Within HSE06 ΔSCF on r²SCAN+rVV10 geometries, a surface Ti atom (bonded to 5 O, and to N of the adsorbate; 1.6 Å below the adsorbate-free surface's top heavy atom) beside intact adsorbed trisilylamine on hydroxylated anatase TiO2(001), with 4.7 terminal OH per nm² (coverage 0.78 per nm²) (remark: its lab check passed, but had no case like this; the real surface's full reconstruction is left out; its calibration, in a metal, may not carry over; less sure for a transition metal in a compound) is found to have a core-level Ti 2p3/2 binding energy (from the vacuum level of the adsorbate-free surface, calibrated to one measured line) of 463.67 eV.
A Ti atom (in Cl2Ti; bonded to 2 Cl, and to N of the surface) of the adsorbed product of the step TiCl3* → TiCl2* + Cl* (earlier: TiCl4 dissociates at its bond to Cl) on clean TiN(100) surface (adsorbed at a surface density of 0.86 × 10¹⁴ per cm²) was studied in PBEsol ΔSCF on r²SCAN+rVV10 geometries (remark: its lab check passed, but had no case like this; its calibration, in a metal, may not carry over; the product may have lower forms; less sure for a transition metal in a compound), where its core-level Ti 2p3/2 binding energy (from the Fermi level, calibrated to one measured line) equals 454.22 eV.
A surface Ti atom (bonded to H and 9 Ti; level with the adsorbate-free surface's top heavy atom; one of 2 alike) beside the adsorbed product of the step H2O → OH* + H* (H2O dissociates at a bond to H) on bare Ti(0001) (coverage 0.84 per nm²) was studied in PBEsol ΔSCF on r²SCAN+rVV10 geometries (remark: its lab check passed, but had no case like this; the product may have lower forms), where its core-level Ti 2p3/2 binding energy (from the Fermi level, calibrated to one measured line) equals 453.74 eV and its core-level Ti 2p3/2 binding-energy shift (relative to the substrate's own line) equals 0.00 eV.
A surface Ti atom (bonded to 8 Si, and to F of the adsorbate; 0.2 Å above the adsorbate-free surface's top heavy atom; one of 2 alike) beside reacted SF4 (split into S (on Si and Ti), 3 × F (on Ti) and F (on Si and Ti)) on bare C54-TiSi2(001) (coverage 0.64 per nm²) was studied in RPBE ΔSCF on r²SCAN+rVV10 geometries (remark: its lab check passed, but had no case like this; the thin slab distorts; the surface is metastable, as it has a lower form; its calibration, in a metal, may not carry over; other products may be lower), where its core-level Ti 2p3/2 binding energy (from the Fermi level, calibrated to one measured line) equals 454.46 eV.